DFT results

crystal & symmetry & system & method & result \\
\hline
alpha-CaGe$_{2}$ & - & (10-10) facet & r2SCAN & work function 3.80 eV \\
Ag$_{11}$La$_{3}$ & Immm & - & r²SCAN+rVV10 & ratio of the second-greatest to the greatest of the three principal plasma energies 0.69; share of sunlight that a flat surface absorbs 34 %; transmittance of daylight through a film 10 nm thick 36 %; plasmonic quality −ε1/ε2 at 1064 nm 0.58; reflectance at 1064 nm 72 %; contrast of the reflectance between polarisations at 1064 nm 7 points \\
Cr$_{2}$Si$_{4}$O$_{11}$ & P-1 & temperature: 300 & Boltzmann equation in PET-OMat, on a structure that the potential relaxed and DFT didn't & share of the lattice thermal conductivity that is tunnelling between modes at 300 K by the Boltzmann equation in a learned potential 21.00 %; share of the heat-carrying phonons' scattering that is by four-phonon collisions at 300 K by the Boltzmann equation in a learned potential 12.0 %; free path beyond which half of the heat is carried at 300 K by the Boltzmann equation in a learned potential 13.6 nm; lattice thermal conductivity along a at 300 K by the Boltzmann equation in a learned potential 3.11 W/(m K); lattice thermal conductivity along b at 300 K by the Boltzmann equation in a learned potential 2.57 W/(m K); lattice thermal conductivity along c at 300 K by the Boltzmann equation in a learned potential 2.37 W/(m K) \\
Th$_{3}$Si$_{2}$S & Immm & - & Eliashberg theory (on r²SCAN's linear response, with PBEsol's spin-orbit correction) & Sommerfeld coefficient γ in r2SCAN, with any correction for spin-orbit coupling 10.10 mJ/(mol K²); superconducting temperature by anisotropic Eliashberg theory in r2SCAN, with any correction for spin-orbit coupling 0.0 K; electron-phonon coupling λ 0.32; superconducting temperature by isotropic Eliashberg theory in r2SCAN, with any correction for spin-orbit coupling 0.0 K; product of λ and the phonons' mean square energy in r2SCAN, with any correction for spin-orbit coupling 157 meV²; logarithmic mean energy of the phonons that couple 16.0 meV \\
SnHfSc & P6$_{3}$/mmc & - & r2SCAN & volume 21.6 Å³ per atom \\
BiLa$_{3}$S$_{6}$ & R-3 & - & r²SCAN+rVV10 & energy of formation -1.95 eV per atom \\
Ba2La2O5 & P21/c & (001) surface & r2SCAN & surface energy 0.77 J/m² \\
K$_{2}$C$_{2}$O$_{4}$ & Pbam & (111) facet & r²SCAN+rVV10 & ionization potential 5.14 eV \\